Simulation summary

With DFT-r2SCAN, we obtain for a neutral native Zn interstitial in Sr₄PdZn₃ [Pmm2] (32-site supercell) a density of states within about 0.4 eV of the Fermi level of 0.626 states/eV per atom. Calculations on Ti substituting for Co in B20 CoSi (sublattice concentration 1/16) with SevenNet-0 (machine-learned potential) yield a substitution energy of 0.58 eV. With DFT-PBEsol, we obtain for MgCd3Ta2Pd18 [I4mm] a volume of 15.2 Å³/atom. Calculations on In substituting for Sn in AuCu₅Sn₆ [R3̄] (sublattice concentration 1/12) with DFT-r2SCAN yield a density of states within about 0.4 eV of the Fermi level of 0.309 states/eV per atom.